{"compound": "gaseous AlMe2F", "system": "name: fluorodimethylaluminium", "method": "ωB97M-V//ωB97X-D3(BJ)", "cation relaxation energy (E_relaxed − E_neutral geometry) [eV]": -0.60}
{"compound": "gaseous WO2Br2", "system": "name: dibromodioxotungsten", "method": "ωB97M-V//ωB97X-D3(BJ)", "cation relaxation energy (E_relaxed − E_neutral geometry) [eV]": -0.27, "energy change on structural relaxation of the anion after vertical electron attachment [eV]": -0.56}
{"compound": "gaseous SiCl2(NCMe)", "system": "name: (acetonitrile)dichlorosilicon", "method": "ωB97M-V//ωB97X-D3(BJ)", "cation relaxation energy (E_relaxed − E_neutral geometry) [eV]": -0.84}
{"compound": "gaseous RuF2Cl2", "system": "name: dichlorodifluororuthenium", "method": "ωB97M-V//ωB97X-D3(BJ)", "remark": "a ground state's spin is unsure", "cation relaxation energy (E_relaxed − E_neutral geometry) [eV]": -0.32, "energy change on structural relaxation of the anion after vertical electron attachment [eV]": -1.32}